Compound; Space group; Case; Theory; Remark; Result
Al2SiTe; I-42d; Mn_Al defect, at the allowed chemical potentials that minimize its formation energy; r²SCAN+rVV10 with HSE06 band edges; further charges may be stable; "energy of formation for net charge +1 with the electron chemical potential at the VBM 1.97 eV; energy of formation for net charge 0 with the electron chemical potential at the VBM 1.84 eV; energy of formation for net charge -1 with the electron chemical potential at the VBM 2.62 eV"
In2Sr3P4; Pnnm; V_In defect, at the allowed chemical potentials that minimize its formation energy; r²SCAN+rVV10 with HSE06 band edges; -; "energy of formation for net charge +3 with the electron chemical potential at the VBM 1.59 eV; energy of formation for net charge +2 with the electron chemical potential at the VBM 1.45 eV; energy of formation for net charge +1 with the electron chemical potential at the VBM 1.57 eV; energy of formation for net charge -1 with the electron chemical potential at the VBM 3.38 eV; energy of formation for net charge -2 with the electron chemical potential at the VBM 4.24 eV; energy of formation for net charge -3 with the electron chemical potential at the VBM 5.13 eV"